{"compound": "gaseous B(SMe)3", "system": "name: tris(methanethiolato)borane", "method": "binary-encounter-Bethe (BEB) theory on Hartree-Fock orbitals with an ωB97M-V threshold", "remark": "not checked against measurements", "maximum total electron-impact ionization cross section [Å²]": 21.5, "energy of the electron-impact ionisation cross-section maximum [eV]": 66}